DFT results

Formula  Case  Functional  Remark  Bader charge of the Hf atom [e]  Total ligand charge from Bader analysis [e]  Displacement of the Hf atom away from the surface [Å]  Shortest bond distance from the Hf atom to the surface [Å]  Remaining back-bond count of the Hf atom to the surface
bare amorphous HfO2  top Hf atom (originally bonded to 5 O) carrying 1 acac (the surface has 1 H on its O atoms), 1.19 nm² cell  r²SCAN+rVV10  one patch of a glass that a learned potential made  2.74  -0.68  0.12  2.05  5